Calculated properties

| Crystal | Symmetry | Case | Functional | Remark | Result |
|---|---|---|---|---|---|
| gas-phase reaction HfCp2Me2 + H2O → HfCpMe2(OH) + CpH | - | - | transition-state theory on ωB97M-V//PBE0-D3(BJ) | not checked against measurements; the barrier from the reactants' complex may be much higher | log10(k′/s⁻¹), with k′ the pseudo-first-order rate constant at 100 Pa co-reactant and 200 °C -7.6; log10(k′/s⁻¹), with k′ the pseudo-first-order rate constant at 100 Pa co-reactant and 300 °C -5.7; log10(k′/s⁻¹), with k′ the pseudo-first-order rate constant at 100 Pa co-reactant and 400 °C -4.4 |
| amorphous multicomponent oxide with In, Ga and Zn cations in a mole ratio of 2:1:1 | - | O atom (bonded to 1 In and 2 Ga at 1.88 to 2.15 Å), defect-free quenched configuration #5 | LAK on r2SCAN geometries | such values missed their lab check; a learned potential made the glass | oxygen-17 quadrupolar coupling C_Q 4.13 MHz |
| cubic RuAl | Pm-3m | under uniaxial tension along [221], all other stress components relaxed | r2SCAN | run without spin, though a magnetic state lies lower at the highest stress; past the first instability in r2SCAN | volume strain ε_V in tension at ε = 15% 7.3 %; volume strain ε_V in tension at ε = 17.5% 8.3 %; volume strain ε_V in tension at ε = 20% 9.3 %; volume strain ε_V in tension at ε = 22.5% 10.2 % |
| a-Si3N4 slab terminated by NH2 (4.3 nm⁻²) and NH (4.3 nm⁻²) | - | reaction N-H* + HfCl4 → N-HfCl3* + HCl at a full inhibitor layer of methanesulfonic acid (bound by MeSO3H + NH2* → CH3SO3* + NH3; 3.4 per nm²), surface cell area 1.16 nm², p = 10 Pa | transition-state theory on r2SCAN+rVV10 | not checked against measurements; its edge-sharing tetrahedra may be unusually reactive; one patch of a glass that a learned potential made; the slab has a lower form; with estimated vibrations | log10 of the net rate per site in s⁻¹ at 150 °C, ignoring competing reactions -13.1; log10 of the net rate per site in s⁻¹ at 250 °C, ignoring competing reactions -8.3; log10 of the net rate per site in s⁻¹ at 350 °C, ignoring competing reactions -6.7 |
| an adlayer of CH3 on Si/Ti-terminated Ti5Si3(0001) | - | 1.44 nm² cell | rev-vdW-DF2 | not checked against measurements | ΔE_ads per adsorbate (mean, 2.8 nm^-2, negative = exothermic) -2.84 eV; ΔE_ads per adsorbate (mean, 4.2 nm^-2, negative = exothermic) -2.47 eV; ΔE_ads per adsorbate (mean, 9.7 nm^-2, negative = exothermic) -1.85 eV |
| gas-phase DEA reaction SnCl3(OH) + e⁻ → SnCl2(OH) + Cl⁻ | - | - | B2GP-PLYP-D3(BJ)//ωB97X-D3(BJ) | not checked against measurements | thermochemical onset at 0 K 0.03 eV |
| β-Ga2O3 | C2/m | - | r2SCAN | - | phonon cutoff frequency 24.1 THz; compressional wave speed averaged over propagation directions 7.13 km/s |
| SiF3CH3 adsorbed on Si-terminated tetragonal WSi2(112) | - | - | detailed balance with unit sticking on r2SCAN+rVV10//rev-vdW-DF2 | the same calculation in rev-vdW-DF2 missed its lab check on binding energies | log10 k_des(200 °C) in s⁻¹ 12.4; log10 k_des(300 °C) in s⁻¹ 12.9; log10 k_des(400 °C) in s⁻¹ 13.1 |
| surface reaction CHC_ads → CH_ads + C_ads over Mo(110) | - | - | harmonic transition-state theory on r2SCAN+rVV10//rev-vdW-DF2 | the same calculation in rev-vdW-DF2 missed its lab check on barriers | log10 of the rate constant of the forward reaction in s⁻¹ at 200 °C -0.3; log10 of the rate constant of the forward reaction in s⁻¹ at 300 °C 2.1; log10 of the rate constant of the forward reaction in s⁻¹ at 400 °C 3.8; log10 of the reverse rate coefficient in s⁻¹ per surface site at 300 °C, for unit coverages of the reacting species 0.6 |
| clean W(110) surface | - | reaction HfCp(NMe2)3 → C11H22HfN3* + H* (by C-H scission; HfCp(NMe2)3 = (cyclopentadienyl)tris(dimethylamido)hafnium) at a full inhibitor layer of N,N-dimethylaniline (bound by PhNMe2 → C8H10N* + ½ H2; 2.0 per nm²), surface cell area 1.48 nm², p = 10 Pa | transition-state theory on rev-vdW-DF2//r2SCAN+rVV10 | not checked against measurements; a product has no bond to the surface, and might desorb; with estimated vibrations | lg(k_rev/s⁻¹), T = 250 °C 5.6 |
| uncharged aqueous species [Zn(C2H4NO2)2(H2O)2] | - | octahedral, singlet, ligand bound by 2 amine N and 2 carboxyl O; ligand, in any protonation state: glycinate | B3LYP-D4/C-PCM with 12 explicit outer waters | - | mean zinc–amine nitrogen bond length 2.115 Å; mean zinc–carboxyl oxygen bond length 2.162 Å; average Zn–OH₂ bond length 2.196 Å; total number of HBs donated to the outer solvating waters 5; number of H-bonds accepted from outer-shell waters 7 |
| In0.5Ga0.5P(001)-2×2:H | - | reaction Mg(C5H5)2(g) + H* → MgC5H5* + C5H6(g) (exchange with a surface group; the molecule's C atom bonds to the surface group's H atom, and the rest of the molecule stays on the surface) at a surface P atom, a single H on every dimer, surface cell of 1.28 nm² | r2SCAN+rVV10 | one random arrangement of the alloy | R(C-H) in the transition-state geometry, new bond 1.37 Å; length of the shortest of 5 scissile Mg–C bonds in the TS geometry 2.34 Å; length of the longest of 5 scissile Mg–C bonds in the TS geometry 3.24 Å; TS bond length of the P–H bond that is cleaved 1.74 Å; minimum possible magnitude of the imaginary frequency at the saddle point 714 cm⁻¹ |